Simulation summary

At the r²SCAN level, a lanthanum–nitrogen defect pair (La_Hf–N_O) in ferroelectric orthorhombic HfO2 (charge +2, at a 3-fold site of O, C1 symmetry, local vibrational mode: the only one, mainly a stretch of O-N) (remark: its lab check passed, but had no case like this) shows a harmonic wavenumber of 934 cm-1, a harmonic wavenumber (¹⁵N in place of ¹⁴N at the defect's N) of 916 cm-1 and a harmonic wavenumber (¹⁸O in place of ¹⁶O at an O 1.45 Å from the defect's N) of 917 cm-1.
According to r²SCAN+rVV10 on rescaled rev-vdW-DF2 geometries, outward diffusion of O at the Ru(10-11) surface (1.5 O atoms/nm², from its most stable site up to 2.15 Å deep to that on the surface) (remark: the same calculation in rev-vdW-DF2 missed its lab check) has an overall barrier (without zero-point energy) of 0.07 eV.
At the r²SCAN ΔSCF on r²SCAN+rVV10 geometries level, a surface Si atom (bonded to 3 N, and to Si of the adsorbate; 0.1 Å below the adsorbate-free surface's top heavy atom) beside the adsorbed product of the step SiCl3* → SiCl2* + Cl* (earlier: Si2Cl6 dissociates at its bond to SiCl3; SiCl3 = trichlorosilyl) on bare (0001)-oriented β-Si3N4 surface (0.67 nm⁻² coverage) (remark: its lab check passed, but had no case like this; the surface is metastable, as it has a lower form; the product may have lower forms) shows a core-level Si 2p3/2 binding energy (from the vacuum level of the adsorbate-free surface, calibrated to one measured line) of 107.07 eV, a core-level Si 2p3/2 binding-energy shift (relative to the substrate's own line) of 0.27 eV, an initial-state part of the Si 2p3/2 shift (relative to the substrate's own line) of 0.58 eV and a final-state (screening) part of the Si 2p3/2 shift (relative to the substrate's own line) of -0.31 eV.
At the r²SCAN level, mode I cleavage on (0001) in AuSn (space group P6_3/mmc, no. 194) (NiAs structure, interlayer spacing of 1.40 Å at the cleavage plane before separation, one face Sn-terminated and the other Au-terminated) shows a rigid separation energy (at a rigid opening of 0.15 Å) of 0.050 J/m², a rigid separation energy (at a rigid opening of 0.3 Å) of 0.173 J/m², a rigid separation energy (at a rigid opening of 0.45 Å) of 0.331 J/m², a rigid separation energy (at a rigid opening of 0.6 Å) of 0.505 J/m², a rigid separation energy (at a rigid opening of 0.8 Å) of 0.748 J/m² and a rigid separation energy (at a rigid opening of 1.05 Å) of 1.005 J/m².
According to r²SCAN, an O atom (neighbours Ga at 1.87 Å (which has 4 O), Ga at 1.97 Å (4 O), In at 2.29 Å (5 O), In at 2.54 Å (6 O); 3.96 Å from the defect) at an O vacancy holding one H (charge 0; as H on metal; the missing O was bonded to 3 In and 1 Ga; nearest metals Ga at 1.7 Å, In at 2.2 Å, In at 2.7 Å, In at 2.8 Å and Ga at 3.5 Å) in amorphous InGaO_x (In/Ga = 1/1) (remark: not checked against measurements; a learned potential made the glass; this form is never the stable one in HSE06) has an isotropic ¹⁷O hyperfine coupling of -76.0 MHz, a principal ¹⁷O hyperfine value (smallest in size) of -63.0 MHz, a principal ¹⁷O hyperfine value (middle in size) of -63.0 MHz and a principal ¹⁷O hyperfine value (largest in size) of -102 MHz.
At the B3LYP-D4/C-PCM level, Int-2 in the acidic hydrolytic breaking of the silicon–oxygen bond of Si(OSiH3)F2–OSiH3 (cluster model for SiO2) with aqueous H3O⁺ (4 further explicit waters, etchant at 1 mol/L, associative path; at this point: adduct) shows a Si-O distance (bond to the leaving group) of 1.867 Å.
According to r²SCAN+rVV10, reconstructed α-cristobalite SiO2(101) bearing NH2, after substitution of 3.7 NH2/nm² by F (1.63 nm² supercell) (remark: the surface is metastable, as it has a lower form) has a shift of the vacuum level from the unmodified surface (against the potential deep in the slab) of 1.89 eV.
According to LAK ΔSCF on r²SCAN geometries, an O atom (neighbours Ga at 1.85 Å (which has 4 O), Ga at 1.86 Å (4 O), Ga at 1.98 Å (4 O)) in amorphous GaZnO_x (Ga/Zn = 2/1) (melt-quench model no. 7, without defects) (remark: not checked against measurements; a learned potential made the glass) has a core-level O 1s binding-energy shift (relative to its element's mean in the defect-free film) of 0.62 eV.
According to rev-vdW-DF2, Pt adatom on monolayer WS2, biaxial tensile strain ε = 3%, single-adatom limit (remark: the same calculation in r2SCAN+rVV10 missed its lab check on metal adatoms) has an adsorption energy from the free atom (negative if bound) of -3.005 eV.
According to HSE06 ΔSCF on r²SCAN geometries, a fluorine–silicon defect pair (F_C–Si_C) in 4H-SiC (4H polytype, charge +3, on the C site with 4 Si at 1.89 Å, atom: Si with 4 Si at 2.13 to 2.20 Å, part of the defect) (remark: such values missed their lab check; the frozen core may make Si's shifts 10 to 20% too large) has a core-level Si 2p binding-energy shift (relative to the mean over Si's sites in the perfect crystal) of -1.63 eV.
According to HSE06+D3(BJ), an O-vacancy defect close to the Al2O3 (amorphous)/SnO(001) heterointerface (2.7 angstroms inside the SnO from interface 1) (remark: one site in one model; one charge is only metastable; includes a wider rearrangement of the stack; this method missed its lab check) has a transition level above valence band of SnO (+1/0) of 0.93 eV.
According to HSE06//r²SCAN+rVV10, the removal of one surface atom as SrF2(g) on rearranged form of hydroxylated tetragonal SrTiO3(001), SrO-ended, with OH that bridge two Sr and lattice OH, after adsorbing 6.6 HF per nm² (1.21 nm² cell) (remark: not checked against measurements; a rebuilt layer, which a real surface needn't reach; an upper bound) has a removal energy (at the easiest site found, with any ligands taken from the surface) of 3.71 eV.
According to r²SCAN, an O atom (bonded to 2 Ga and 1 Zn; 3.36 Å from the defect) at interstitial H (charge -1; as a hydroxyl; nearest metals Zn at 2.3 Å, Zn at 2.3 Å, Zn at 2.5 Å, Zn at 2.6 Å and Zn at 2.8 Å) in amorphous 2:1:3 indium-gallium-zinc oxide (remark: such values missed their lab check; a learned potential made the glass; metals trap two of the electrons, and in HSE06 such forms are almost never as stable as charge +1; includes a lasting rearrangement of the glass) has a quadrupole coupling C_Q of ¹⁷O of 4.91 MHz and a field-gradient asymmetry η of 0.42.
At the r²SCAN level, an O atom (bonded to 3 In; to 4 In without the defect; 2.92 Å from the defect) at an O vacancy (charge +2; the missing O was bonded to 3 In and 1 Ga; nearest metals Ga at 2.2 Å, In at 2.3 Å, In at 2.8 Å and Ga at 3.9 Å) in amorphous 10:1:1 indium-gallium-zinc oxide (remark: not checked against measurements; a learned potential made the glass; includes a lasting rearrangement of the glass; without the cell's charged background, about 0.2 eV higher per unit of positive charge; with the core hole its sign may differ) shows an initial-state O 1s binding-energy shift (relative to its element's mean in the defect-free film) of -0.07 eV and an initial-state O 1s binding-energy shift (relative to the same atom without the defect) of -0.02 eV.
At the B3LYP-D4/C-PCM level, the first intermediate in the aqueous cleavage of the Si-C bond of SiF3-C2H5 (a cluster model of a low-k film, as made or after a plasma) by HF2⁻ (3 further explicit waters, etchant at 1 mol/L, associative path; at this point: adduct) shows a Si-C distance (bond to the leaving group) of 1.870 Å.
At the HSE level, a near-interface Ge dangling bond backed by three Ge, GeO2 on Ge(001) (1.5 Å into the Ge from interface 2, total charge 0, reaction: Ge• + HCl → Ge-Cl + H) (remark: one path at one site in one model; an end point may not be fully relaxed; not checked against measurements) shows a reaction energy from separated reactants to separated products of 1.91 eV.